With GW (G0W0 from HSE06), we obtain for Bi2Si2O7 [C2/m] ((001) biaxial strain, ε_∥ = +1%, ε_⊥ = 0) a calculated E_g (direct) of 4.174 eV.
With PET-OMat-S (machine-learned potential), we obtain for CdCu2SiS4 [Aem2] a v_t (polycrystal) of 2.359 km s⁻¹ and a Debye temperature derived from elastic moduli of 290.0 K.
Calculations on CaSeO3 [P21/c] (-0.75% biaxial strain in the (010) plane) with PBEsol yield an effective mass of electrons of 1.21 m_e.
With HSE06, we obtain for CoRh3Sb4S4 [R3] (on the lattice of CoRh3As4S4) a calculated energy band gap of 1.52 eV.
Calculations on Cs2ScI5 [P4/mmm] (+1.5% uniaxial strain along [001]) with HSE06 (remark: doubtful) yield a m_h* (harmonic average over directions) of 0.925 m_e.
With LDA (VWN), we obtain for Co3GeSi [Cmcm] a magnetization M of 0.17 Bohr magnetons per atom.
With PBEsol, we obtain for Ga2Sr6O [Fm-3m] a lowest optical phonon frequency at Γ (imaginary shown as negative) of -56.39 1/cm.
With HSE06, we obtain for dicalcium germanate [I4/mmm] (at a pressure of 16 GPa) an effective mass of electrons of 0.45 m_e.
Calculations on MnFeGe2 [P4/mmm] (on the lattice of MnFeSi2) with r2SCAN yield a magnetization M of 0.15 Bohr magnetons per atom.
Calculations on Al4In2Sb3As3 [P3m1] with optPBE-vdW yield a ΔE_f of -0.24 eV/atom.
With PBEsol, we obtain for a 2D sheet of Sn3S4Se2 a m_h* (harmonic average over directions) of 0.398 m_e.
With PET-MAD-S 1.6 (machine-learned potential), we obtain for Al3BNP3 [Cm] ((010) plane strained biaxially by -2%) an energy difference ΔE with respect to the unstrained lattice of 9.572 meV per atom and a half-trace of the in-plane stress tensor (compression negative) of -5.043 GPa.